Computed values

Si2CGe (Pmn21, no. 31) (biaxial ε∥ = +0.75%, (001) plane) was studied in PET-MAD-S 1.6 (machine-learned potential), where its ΔE vs. the undeformed cell equals 1.073 meV per atom and its half-trace of the in-plane stress tensor (compression negative) equals 1.539 GPa.